exchange reaction Si(CH3)3(N(CH3)2) (g) + SiH2Cl2 (g) → SiCl(CH3)2(N(CH3)2) (g) + SiH2ClCH3 (g) by ωB97M-V//ωB97X-D3(BJ) → Eckart transmission coefficient for the highest-energy transition state at 100 °C 1, Eckart transmission coefficient for the highest-energy transition state at 200 °C 1, Eckart transmission coefficient for the highest-energy transition state at 300 °C 1, Eckart transmission coefficient for the highest-energy transition state at 400 °C 1
α-cristobalite SiO2(101) with 4.9 single Si-OH groups per nm², etch step (*CH2)2(*O)SiF + HF(g) + NH3(g) → (*CH2)(*O)SiF2 + *CH3 + NH3(g) (HF breaking the Si-C back bond, with NH3 as the proton's relay; CH2 in place of two of the site's O neighbours), 1.63 nm² surface cell by r2SCAN+rVV10 (remark: the saddle covers only a later part of the step) → lower bound on ν‡, the imaginary frequency at the saddle point 933 1/cm
gaseous butanethiol (BuSH), C atom (bonded to 2 H and 2 C; the higher in binding energy of 2 such), isolated-molecule calculation by PBEsol ΔSCF on r2SCAN+rVV10 geometries → carbon 1s ionisation energy referred to the vacuum level and calibrated against one measured line 290.76 eV, ΔE_B(C 1s) relative to C bound to 4 H in CH4(g) -0.08 eV
reaction AgCl(C2H4)(g) + e⁻ → Ag(C2H4)⁺(g) + Cl(g) + 2e⁻ by r2SCAN-D4//ωB97X-D3(BJ) (remark: not checked against measurements) → thermodynamic energy threshold E_thr at 0 K 10.51 eV
gaseous NbOF2⁻, anion of: difluorooxoniobium by ωB97M-V//ωB97X-D3(BJ) → ground-state spin multiplicity (2S + 1) 1
splitting of CHCHCHCCHCH* into co-products CHCHCHC* and C2H2* on the (10-11) face of ruthenium by rev-vdW-DF2 (remark: not checked against measurements) → Δ_rE for separately adsorbed species -0.59 eV
hydroxylated m-ZrO2(-111) surface (4.5 bridging OH/nm²), reaction O-H* + HfCl4 → O-HfCl3* + HCl, 1.33 nm² supercell by HSE06-D3(BJ)//r2SCAN+rVV10 (remark: r2SCAN+rVV10 missed its lab check on barriers; a higher saddle may lie on the way; an unconfirmed saddle; includes a rearrangement of the surface; the saddle covers only part of the step; the saddle may be that of another motion) → transition-state energy relative to the adsorbed state 1.07 eV
a-InGaO (In:Ga = 1:1), O atom (bonded to 2 In and 1 Ga; 3.62 Å from the defect) at interstitial H (charge -1; as a hydroxyl; nearest metals In at 2.4 Å, Ga at 2.5 Å, In at 2.5 Å, In at 2.7 Å and Ga at 3.0 Å) by r2SCAN (remark: such values missed their lab check; a learned potential made the glass; metals trap two of the electrons, and in HSE06 such forms are almost never as stable as charge +1; includes a lasting rearrangement of the glass) → electric quadrupole coupling constant C_Q of the O-17 nucleus 4.75 MHz, asymmetry parameter of the nuclear quadrupole interaction 0.40
InGaZnO4 (amorphous, low density, 5.24 g/cm³), Ga atom (bonded to 4 O; 2.43 Å from the defect) at interstitial H (charge -1; as a hydroxyl; nearest metals Ga at 2.4 Å, Zn at 2.5 Å, Zn at 2.5 Å, In at 2.6 Å and In at 3.1 Å) by LAK on r2SCAN geometries (remark: such values missed their lab check; a learned potential made the glass; metals trap two of the electrons, and in HSE06 such forms are almost never as stable as charge +1; includes a lasting rearrangement of the glass) → C_Q (e²qQ/h) of ⁷¹Ga 17.7 MHz
gas-phase dissociative electron attachment e⁻ + InMe(NEt2) → In(NEt2) + CH3⁻ by B2GP-PLYP-D3(BJ)//ωB97X-D3(BJ) (remark: not checked against measurements) → thermodynamic energy threshold E_thr at 0 K 0.69 eV
TiN(001)/a-Al2O3/TiN(001) stack with 5.2 extra O atoms per nm², N vacancy (in the electrode's outer plane; nearest its centre are O at 0.1 Å, Ti at 2.1 Å and Ti at 2.2 Å) in a stack by PBEsol on r2SCAN geometries (remark: atoms' shifts narrowly missed their lab check; one small model of the interface; the stack has a lower, rebuilt form; includes a wider rearrangement of the stack; atoms move off their sites) → initial-state contribution to the defect-induced O 1s binding-energy shift of an atom 0.1 Å from the defect's center 1.16 eV, initial-state contribution to the defect-induced Ti 2p binding-energy shift of an atom 2.1 Å from the defect's center 0.09 eV, initial-state Ti 2p binding-energy shift caused by the defect (one atom 2.2 Å from the defect's centre, the 4th highest in value of 4 sorts there) 0.01 eV, defect-induced Ti 2p core-level binding energy shift (initial-state approximation, single atom at 2.2 Å from the defect centre, 3rd highest in value of 4 groups there) 0.09 eV, initial-state Ti 2p core-electron binding energy shift (ΔCEBE) induced by the defect on one atom lying 2.2 Å from its centre, the 2nd of 4 classes at that radius from highest to lowest value 0.17 eV, defect-induced ΔE_B(Ti 2p) (initial state, one atom 2.2 Å from the defect center, highest of 4 distinct values there) 0.41 eV
B3 AlSb, hydrogen on the antimony site, q = -2, H displaced from the lattice site on relaxation, similar to a vacancy–interstitial complex by r2SCAN → interatomic distance between H and the closest of the aluminum atoms neighboring it or its unrelaxed position 1.66 Å, d(H–Al) for the 2nd closest Al neighboring H or its starting site 1.84 Å, H–Al distance (3rd to 4th nearest Al among the neighbors of H and of its initial site) 3.30 Å, interatomic distance from H to each of its 2 nearest Sb among the neighbours of H and of its original site 3.43 Å
clean Al(111), F atom (in CF; bonded to C) of reacted CF2 (split into CF (on Al) and F (on Al)), at a coverage of 0.91/nm² by PBEsol ΔSCF on r2SCAN+rVV10 geometries (remark: its lab check passed, but had no case like this; other products may be lower) → F 1s binding energy (referenced to the Fermi level, calibrated to one measured line) 685.22 eV
gas-phase dissociative electron attachment e⁻ + Ir(MeCp)(CO)2 → Ir(CO)2 + MeCp⁻ by r2SCAN-D4//ωB97X-D3(BJ) (remark: not checked against measurements) → thermodynamic energy threshold E_thr at 0 K 2.53 eV
aqueous Si(OH)2-CH2 in the ring Si(OH)2CH2(SiH2CH2)2, starting species, no attack yet on the dash-marked bond by B3LYP-D4/C-PCM → length of the Si–C bond to the leaving group 1.851 Å
atomic C overlayer on the Al-terminated γ-TiAl(110) surface, surface cell area 1.37 nm² by rev-vdW-DF2 (remark: not checked against measurements; the surface itself rearranges) → ΔE_f per adsorbate at 2.2 nm^-2 vs. CH4(g) and H2(g), mean 1.18 eV, ΔE_f per adsorbate at 11.0 nm^-2 vs. CH4(g) and H2(g), mean 1.32 eV, ΔE_f per adsorbate at 11.7 nm^-2 vs. CH4(g) and H2(g), mean 1.32 eV